First-principles data

| Compound | System | Functional | Remark | TS energy shift, covered minus clean surface, gas-referenced [eV] |
|---|---|---|---|---|
| bond-breaking step CH3CH(CH3)OH* → CH3C(CH3)OH* + hydrogen adatom on molybdenum (110) with a preadsorbed N(CH3)2 density of 4.5 nm⁻² | 1.12 nm² cell | RPBE//rev-vdW-DF2 | the layer rearranges into a higher form than its reference, and a lower one may exist; it binds differently on the clean surface | 2.34 |
| reaction Ru(C6H6)(chd)* → Ru(C6H6)* + chd* on Ru(10-15) precovered with 5.9 CO per nm² | 1.69 nm² cell, chd: 1,3-cyclohexadiene | r2SCAN+rVV10//rev-vdW-DF2 | the same calculation in rev-vdW-DF2 missed its lab check on clean surfaces' barriers; the barrier may be too high, as the path starts above the reactants' lowest state; DFT didn't follow the whole path; it binds differently on the clean surface | 1.31 |